Simulation summary

Ag2 Bi1 Br3 Cl3 Na1 (P1) | HSE06 hybrid DFT (remark: doubtful: it includes the strain energy of another functional's geometry) | E_mix (ref. NaAg2BiBr6 and NaAg2BiCl6, both R3) 0.996 meV per atom